DFT results

Q: What does ωB97M-V/SMD//B3LYP-D4 with no outer waters give for [Pd(C2H3O2)(OH)(H2O)2] in water (square planar, singlet, ligand bound by 1 carboxyl O; ligand, in any protonation state: acetate)?
A: The intrinsic atomic orbital charge on Pd is 0.98 e, the intrinsic atomic orbital charge on the acetate ligand is -0.60 e, the mean intrinsic atomic orbital charge per water ligand is 0.11 e, the intrinsic atomic orbital charge on the hydroxide ligand is -0.60 e and the intrinsic atomic orbital charge on the most positive H is 0.445 e.

Task: estimate the ωB97M-V/SMD//B3LYP-D4 with no outer waters result for Pd(C2HO4)(H2O)3⁺ (aq) (square planar, singlet, ligand bound by 1 carboxyl O, protonated at carboxyl O; ligand, in any protonation state: oxalate).
Answer: intrinsic atomic orbital charge on Pd 1.06 e, intrinsic atomic orbital charge on the oxalate ligand -0.62 e, mean intrinsic atomic orbital charge per water ligand 0.18 e and intrinsic atomic orbital charge on the most positive H 0.453 e

Q: What does ωB97M-V/SMD//B3LYP-D4 with no outer waters give for Pd(C3H3O4)(H2O)3⁺ (aq) (square planar, singlet, ligand bound by 1 carboxyl O, protonated at carboxyl O; ligand, in any protonation state: malonate)?
A: The intrinsic atomic orbital charge on Pd is 1.06 e, the intrinsic atomic orbital charge on the malonate ligand is -0.60 e, the mean intrinsic atomic orbital charge per water ligand is 0.18 e and the intrinsic atomic orbital charge on the most positive H is 0.452 e.